- zinc-blende GeSi (space group F-43m, cubic), Sb_Ge, 1/16 substitution: optB88-vdW calculated widest gap near the Fermi level 0.589 eV, calculated gap between filled and empty levels 0.000 eV; vs measured: Si0.5Ge0.5 (alloy, amorphous): optical gap 1.45 eV (film, hydrogenated a-Si,Ge:H, about 50 at.% Ge, glow discharge, Tauc plot)
- FePtPd2Ni4 (space group P4mm), Al substituting for Pt, 1 in 4: PBEsol density of states within about 0.4 eV of the Fermi level 1.107 states/eV per atom, spin polarisation near the Fermi level -41.41 %, net spin moment of the cell 23.64 μB, largest spin moment on one atom 2.961 μB
- (11-20) AuGeY surface (space group P6_3mc, hexagonal), 8.8-Å-thick slab: r2SCAN+rVV10 work function 3.92 eV
- (100) CuSSe surface (space group Pca2_1, orthorhombic), 12.0-Å-thick slab: PBE density of states within about 0.2 eV of the Fermi level 0.568 states/eV per atom
- rutile-type IrO2: PBE density of states within about 0.2 eV of the Fermi level 0.508 states/eV per atom
- AsIMg2 (space group R3m, rhombohedral): PBEsol (remark: without LO-TO splitting) highest zone-center phonon 344 cm⁻¹
- (0001) Ni3S2 surface (space group R32, rhombohedral), 9.3-Å-thick slab: PBEsol work function 5.33 eV
- (001) Au4Ti surface (space group I4/m, tetragonal), 7.9-Å-thick slab: PBE work function 4.50 eV